Crystal, Symmetry, System, Functional, Work function Φ [eV], expt.
rhombohedral Hg (01-12), -, -, r2SCAN+rVV10, 4.3, "Hg (solid, R-3m): work function 4.43 eV (polycrystal, 173 K)"
Pu2Sn (11-20), #194, -, r²SCAN, 3.2, -
Ta3Nb2 (107), #139, -, r2SCAN+rVV10, 4.5, -
Mn3Fe, Immm, (112) surface, r²SCAN, 4.6, -